{"compound": "LuNi4Cd", "space_group": "F-43m", "system": "neutral Lu vacancy, 24-atom cell", "method": "DFT (r2SCAN)", "density of states N(E) averaged over approximately EF ± 0.4 eV [states/eV per atom]": 1.023}
{"compound": "N3Nb2Ti", "space_group": "P-6m2", "system": "neutral titanium vacancy defect (Vac_Ti), 48-atom cell", "method": "OFR2", "density of states N(E) averaged over approximately EF ± 0.4 eV [states/eV per atom]": 0.329}
{"compound": "Heusler InPd2Sc", "space_group": "Fm-3m", "system": "gold atom occupying a palladium lattice site (Au_Pd), 1 in 16", "method": "DFT (r2SCAN)", "density of states N(E) averaged over approximately EF ± 0.4 eV [states/eV per atom]": 0.482}
{"compound": "Hf2Ni3Cu4", "space_group": "C2/m", "system": "(001) surface, 18.1 Å film", "method": "vdW-DF-C09", "density of states N(E) averaged over approximately EF ± 0.2 eV [states/eV per atom]": 0.512}
{"compound": "SSeTe2Zr2", "space_group": "Pm", "system": "freestanding sheet, 3 layers", "method": "r2SCAN+D3(BJ)", "cleaving energy [J/m^2]": 0.37}
{"compound": "TaNbW2Se8", "space_group": "P3m1", "system": "V substituting for W (site 2 of 2), 1 in 8", "method": "rVV10", "energy of substitution [eV]": -0.39}
{"compound": "Mn5Nb4Zr(1 1 0) surface", "space_group": "P4/mmm", "system": "4.3 Å film", "method": "DFT (PBEsol)", "magnetization M [μ_B/atom]": 0.56}
{"compound": "Fe3Ga3HfRh3Ti2", "space_group": "Imm2", "method": "DFT-LDA", "density of states N(E) averaged over approximately EF ± 0.4 eV [states/eV per atom]": 0.325}
{"compound": "NiPtSc2Zn4", "space_group": "Amm2", "method": "mBEEF", "density of states N(E) averaged over approximately EF ± 0.4 eV [states/eV per atom]": 0.498}
{"compound": "Ag3AuIn4Sn4", "space_group": "P-43m", "method": "MACE-MPA-0 (machine-learned potential)", "transverse wave speed cT in a polycrystalline solid [km/s]": 1.309, "Debye temperature (elastic) [K]": 149.1}
{"compound": "AlHfNiPd", "space_group": "P63mc", "method": "hybrid DFT (HSE06)", "calculated bandgap energy [eV]": 0.00}
{"compound": "AlB2-type B2Y", "system": "tungsten atom occupying an yttrium lattice site (W_Y), 1 in 18", "method": "TM", "remark": "doubtful: it includes the strain energy of another functional's geometry", "energy of substitution [eV]": 0.35}
{"compound": "Ru5YZr4(1 0 1) surface", "space_group": "P4/mmm", "system": "9.6 Å film", "method": "DFT (r2SCAN)", "work function Φ [eV]": 3.51}
{"compound": "Pb4CdS3Se2", "space_group": "R3m", "system": "(11-20) surface, 6.2 Å film", "method": "hybrid DFT (HSE06)", "⟨dNN⟩ [Å]": 2.631, "z_max − z_min of the slab's atomic positions [Å]": 4.338, "shortest interatomic distance d_min [Å]": 2.425}
{"compound": "Ge5TeY8", "space_group": "I-4", "system": "antimony atom occupying a germanium lattice site (Sb_Ge) (site 1 of 2), 1 in 10", "method": "TM", "remark": "doubtful: it includes the strain energy of another functional's geometry", "energy of substitution [eV]": -0.25}
{"compound": "Ba2CuO3", "space_group": "Immm", "system": "yttrium atom occupying a barium lattice site (Y_Ba), 25% Y", "method": "hybrid DFT (HSE06)", "density of states N(E) averaged over approximately EF ± 0.4 eV [states/eV per atom]": 0.196}